Calculated properties

| Crystal | Symmetry | System | Functional | Remark | Result |
|---|---|---|---|---|---|
| LiNbO3-type LiTaO3 | - | Ta-site Co (Co_Ta), chemical potentials referenced to the elemental phases | rev-vdW-DF2 with HSE06 band edges | not checked against measurements | formation energy with Fermi level in mid gap 8.15 eV; most stable charge with Fermi level in mid gap -2 e |
| cubic InAl3P4 | P-43m, #215 | In-site Ta (Ta_In), ordered alloy, elemental reference states for all atomic chemical potentials | rev-vdW-DF2 with HSE06 band edges | not checked against measurements | formation energy with Fermi level in mid gap 1.78 eV; most stable charge with Fermi level in mid gap 1 e |
| ferroelectric LiNbO3 | R3c, #161 | Li-site As (As_Li), chemical potentials referenced to the elemental phases | HSE06 | not checked against measurements | formation energy with Fermi level in mid gap 1.47 eV; most stable charge with Fermi level in mid gap 4 e; formation energy with Fermi level at valence band top (charge +4) -8.79 eV; formation energy with Fermi level at valence band top (charge +2) -2.61 eV |
| alpha-Bi2Te3 | - | interstitial Au (Au_i), chemical potentials referenced to the elemental phases | rev-vdW-DF2 with HSE06 band edges | a lower state may be missing; not checked against measurements | formation energy with Fermi level in mid gap 0.83 eV; most stable charge with Fermi level in mid gap 1 e |
| sphalerite (ZnS) | - | S-site H (H_S), chemical potentials referenced to the elemental phases | HSE06 | not checked against measurements | formation energy with Fermi level in mid gap 3.16 eV; most stable charge with Fermi level in mid gap 1 e; formation energy with Fermi level at valence band top (charge +1) 1.47 eV; formation energy with Fermi level at valence band top (charge -1) 6.58 eV |
| orthorhombic YF3 | Pnma, #62 | interstitial Ar (Ar_i), chemical potentials referenced to the elemental phases | HSE06 | a lower state may be missing; not checked against measurements | formation energy with Fermi level in mid gap 5.42 eV; most stable charge with Fermi level in mid gap 0.00 e; formation energy with Fermi level at valence band top (charge 0) 5.42 eV; formation energy with Fermi level at valence band top (charge -2) 23.52 eV; formation energy with Fermi level at valence band top (charge -4) 43.02 eV |
| luzonite Ga3AlAs4 | P-43m | Si on Al's site, an ordered alloy, with the pure elements as reservoirs | rev-vdW-DF2 with HSE06 band edges | not checked against measurements | formation energy with Fermi level in mid gap 1.19 eV; most stable charge with Fermi level in mid gap 1 e |
| Zn4SeS3 | P-43m | interstitial Co, an ordered alloy, with the pure elements as reservoirs | rev-vdW-DF2 with HSE06 band edges | a lower state may be missing; not checked against measurements | formation energy with Fermi level in mid gap 2.35 eV; most stable charge with Fermi level in mid gap 1 e |
| rutile MgF2 | P4_2/mnm, #136 | Mg-site Pb (Pb_Mg), chemical potentials referenced to the elemental phases | r²SCAN with HSE06 band edges | not checked against measurements | formation energy with Fermi level in mid gap 5.62 eV; most stable charge with Fermi level in mid gap 0.00 e |
| 2H-MoTe2 | P63/mmc | interstitial Fe, with the pure elements as reservoirs | HSE06 | a lower state may be missing; a hybrid suits this metal reservoir poorly; not checked against measurements | formation energy with Fermi level in mid gap 1.25 eV; most stable charge with Fermi level in mid gap 0.00 e; formation energy with Fermi level at valence band top (charge +2) 0.66 eV; formation energy with Fermi level at valence band top (charge +1) 0.81 eV; formation energy with Fermi level at valence band top (charge 0) 1.25 eV; formation energy with Fermi level at valence band top (charge -2) 3.17 eV |
| cubic Mg3CdTe4 | P-43m, #215 | Te-site Si (Si_Te), ordered alloy, elemental reference states for all atomic chemical potentials | HSE06 | not checked against measurements | formation energy with Fermi level in mid gap 4.39 eV; most stable charge with Fermi level in mid gap 0.00 e; formation energy with Fermi level at valence band top (charge +4) 2.07 eV; formation energy with Fermi level at valence band top (charge +2) 2.64 eV; formation energy with Fermi level at valence band top (charge 0) 4.39 eV; formation energy with Fermi level at valence band top (charge -1) 5.77 eV |
| triclinic Ge4SeS3 | P-1, #2 | Ge-site B (B_Ge), ordered alloy, 2i site coordinated by 2 S and 1 Se, average bond length 2.47 Å, elemental reservoirs | r²SCAN+rVV10 with HSE06 band edges | a lower state may be missing; not checked against measurements | formation energy with Fermi level in mid gap 1.08 eV; most stable charge with Fermi level in mid gap 1 e |